With BLYP, we obtain for InHf4 [#71] (remark: doubtful: it includes the strain energy of another functional's geometry) an E_form of 0.00 eV atom⁻¹.